DFT results

Task: estimate the MACE-MPA-0+D3(BJ) (machine-learned potential) result for a neutral P vacancy (site 5 of 6) in InGa3B2P6 (P3m1) (36-atom cell, from the pure elements).
Answer: formation enthalpy 1.95 eV

Task: estimate the HSE06@PBE result for MgZnSi2As4 (I-4).
Answer: calculated energy gap 1.78 eV

Task: estimate the PBE+rVV10L result for a (100) film of MnAlGe (about 10 Å thick, with Na for the outermost Mn).
Answer: magnetic moment per atom 0.47 Bohr magnetons per atom

Task: estimate the PBEsol result for a neutral C vacancy (next to 1 Ge, 1 Si and 2 Sn) in SnGeSi2C4 (Pm) (32-atom cell).
Answer: mean outward relaxation of the nearest neighbours around the defect -0.070 Å and largest atomic shift in the host crystal 0.231 Å

Task: estimate the PET-OMat-S (machine-learned potential) result for the neutral Mo vacancy in trigonal HfMoC (P3m1) (27-atom host supercell, chemical potentials taken from the elemental phases).
Answer: formation enthalpy 3.72 eV

Task: estimate the PBE+D3(BJ) result for a sheet of monoclinic HfZrSe6 (Pm) (2 ML).
Answer: energy of cleavage 0.45 J/m^2

Task: estimate the rev-vdW-DF2 result for hexagonal Au2AgSn(11-20) surface (P-6m2) (6.3 Å thick) (remark: doubtful: it includes the strain energy of another functional's geometry).
Answer: surface energy σ 0.75 J/m^2

Q: What does PBEsol give for monoclinic In4AlAs2Sb3 (Cm)?
A: The cell volume per atom is 30.9 Å3/atom.

Q: What does PET-MAD-S 1.6 (machine-learned potential) give for cubic GeCSn14 (F-43m)?
A: The VRH shear modulus G is 19.58 GPa, the Hill-averaged Young's modulus is 51.20 GPa, the maximum phonon frequency at Γ (simulation cell) is 412.3 cm-1, the E_mix (ref. GeSn7 and CSn7, both P-43m) is 15.61 meV atom⁻¹, the isotropic Poisson ratio (VRH) is 0.307 and the empirical Vickers hardness estimate is 2.956 GPa.

Task: estimate the r2SCAN result for the (11-20) surface of rhombohedral YAlO3 (yttrium orthoaluminate) (R-3c) (7.9 Å thick).
Answer: IP 6.74 eV

Task: estimate the SevenNet-0 (machine-learned potential) result for tetragonal PbSrNb2O6(100) surface (I-42m) (11.5 Å thick).
Answer: surface energy σ 0.67 J/m^2

Task: estimate the PBE+D3(BJ) result for tetragonal SnGeO4 (P-421m).
Answer: calculated energy gap 0.96 eV